| formula | symmetry | functional | formation energy [eV/atom] |
|---|---|---|---|
| Ruddlesden-Popper rubidium tetrachlorocadmate | - | r2SCAN+rVV10 | -1.94 |
| ScPdB3 | P-6m2 | GGA-PBEsol | -0.53 |